* diamond cubic silicon (Fd$\bar{3}$m), substitutional Pd, charge -1, spin 1/2, about C1 symmetry, nucleus: Pd with 4 Si at 2.31 to 2.36 Å, part of the defect and with the most spin: PBEsol on HSE06 geometries (remark: not the lowest state that a search found; the ground state is unsure) N↑ − N↓ in the atom's Voronoi cell 0.141 electrons